Simulation summary

At the GGA-PBEsol level, the Pd3As2 (010) surface in Ibam (slab thickness = 20.5 Å) shows a surface formation energy of 0.8 J/m^2.

At the WC level, the RuAl2 (001) surface in I4/mmm (slab thickness = 12.6 Å) (remark: doubtful: it includes the strain energy of another functional's geometry) shows a surface formation energy of 1.8 J/m^2.

According to HISS, the (100) surface of TlAsSe3 in P21 (19.1 Å film) (remark: doubtful: it includes the strain energy of another functional's geometry) has a surface formation energy of 0.3 J/m^2.

At the SevenNet-0 (machine-learned potential) level, the (100) surface of TaMo6 in I4/mmm (4.7 Å film) shows a surface formation energy of 3.1 J/m^2.

At the r2SCAN meta-GGA level, the Y2CuGa (110) surface in P4/mmm (slab thickness = 9.7 Å) shows a surface formation energy of 1.1 J/m^2.

According to HISS, the Ga4BAs4Sb (11-20) surface in R3m (slab thickness = 7.9 Å) (remark: doubtful: it includes the strain energy of another functional's geometry) has a surface formation energy of 0.5 J/m^2.

According to HSE06 hybrid DFT, the HfNb4N5 (100) surface in I4/m (slab thickness = 14.1 Å) (remark: doubtful: it includes the strain energy of another functional's geometry) has a surface formation energy of 1.8 J/m^2.

According to MS-B86bl, the UWC2 (100) surface in Pnma (slab thickness = 11.2 Å) (remark: doubtful: it includes the strain energy of another functional's geometry) has a surface formation energy of 3.5 J/m^2.

According to GGA-PBEsol, the (010) surface of BaIn4Sb2 in C2/m (10.2 Å film) has a surface formation energy of 0.4 J/m^2.

At the HSE06 hybrid DFT level, the Au3In3Sb (11-20) surface in R-3 (slab thickness = 8.3 Å) (remark: doubtful: it includes the strain energy of another functional's geometry) shows a surface formation energy of 0.3 J/m^2.

At the r2SCAN+D3(BJ) level, the (100) surface of RbAg2Cl3 in Immm (8.5 Å film) shows a surface formation energy of 0.4 J/m^2.

At the HSE06 hybrid DFT level, the ScCoBN (100) surface in P4/nmm (slab thickness = 6.6 Å) (remark: doubtful: it includes the strain energy of another functional's geometry) shows a surface formation energy of 2.5 J/m^2.

At the PBEsol+U level, the Na2Li2NpO5 (010) surface in Cm (slab thickness = 4.5 Å) (remark: doubtful: it includes the strain energy of another functional's geometry) shows a surface formation energy of 0.5 J/m^2.

According to SevenNet-l3i5 (machine-learned potential), the ordered PtGe0.5Sn0.5 (100) surface in Pmmn (slab thickness = 11.9 Å) has a surface formation energy of 0.7 J/m^2.

According to WC, the (100) surface of Pd2In in Pnma (8.4 Å film) (remark: doubtful: it includes the strain energy of another functional's geometry) has a surface formation energy of 1.4 J/m^2.

According to r2SCAN meta-GGA, the Fe2NiB (100) surface in Pnma (slab thickness = 7.9 Å) (remark: doubtful: it includes the strain energy of another functional's geometry) has a surface formation energy of 2.9 J/m^2.

At the GGA-PBEsol level, the La2RhSn4 (010) surface in Amm2 (slab thickness = 4.6 Å) shows a surface formation energy of 1.0 J/m^2.

According to BLYP+D3(BJ), the CsMgBi (100) surface in P4/nmm (slab thickness = 5.0 Å) (remark: doubtful: it includes the strain energy of another functional's geometry) has a surface formation energy of 0.6 J/m^2.

According to MEAM (force field), the CoPd2 (001) surface in I4/mmm (slab thickness = 16.6 Å) has a surface formation energy of 1.9 J/m^2.

According to mBEEF, the Ga3NPAs (010) surface in Imm2 (slab thickness = 7.4 Å) (remark: doubtful: it includes the strain energy of another functional's geometry) has a surface formation energy of 0.6 J/m^2.

At the PBEsol+SOC level, the PrZnSbO (101) surface in P4/nmm (slab thickness = 3.7 Å) shows a surface formation energy of 0.6 J/m^2.

According to DFT-LDA, the Mg2Sc2Pt3 (10-11) surface in R-3m (slab thickness = 11.6 Å) (remark: doubtful: it includes the strain energy of another functional's geometry) has a surface formation energy of 1.8 J/m^2.

According to DFT-LDA, the pyrite-type SiN2 (110) surface (slab thickness = 7.9 Å) (remark: doubtful: it includes the strain energy of another functional's geometry) has a surface formation energy of 5.0 J/m^2.

At the r2SCAN+SOC level, the Hf2ZrRhAu2Al3 (010) surface in Amm2 (slab thickness = 17.4 Å) (remark: doubtful: it includes the strain energy of another functional's geometry) shows a surface formation energy of 2.1 J/m^2.

At the EAM (force field) level, the (101) surface of Ti2Ag in I4/mmm (11.3 Å film) shows a surface formation energy of 1.4 J/m^2.

According to r2SCAN meta-GGA, the Mg3Y3PtSi2 (10-10) surface in P-62m (slab thickness = 18.6 Å) has a surface formation energy of 1.4 J/m^2.

According to r2SCAN meta-GGA, the NbPt4Pd2 (100) surface in C2/m (slab thickness = 8.7 Å) has a surface formation energy of 2.0 J/m^2.

According to DFT-LDA, the UIr2Ge2 (100) surface in P4/nmm (slab thickness = 8.3 Å) (remark: not the ground state) has a surface formation energy of 1.6 J/m^2.

According to GGA-PBEsol, the Sr2Zn3As2O2 (100) surface in I4/mmm (slab thickness = 6.1 Å) has a surface formation energy of 1.0 J/m^2.

At the PET-OMat-S (machine-learned potential) level, the CrFe5Al4 (101) surface in P4/mmm (slab thickness = 11.0 Å) shows a surface formation energy of 2.4 J/m^2.

According to HSE12, the BaMgY2O5 (100) surface in Immm (slab thickness = 5.6 Å) (remark: doubtful: it includes the strain energy of another functional's geometry) has a surface formation energy of 1.4 J/m^2.

At the GGA-PBEsol level, the MnFe4 (001) surface in Fmmm (slab thickness = 9.9 Å) shows a surface formation energy of 2.9 J/m^2.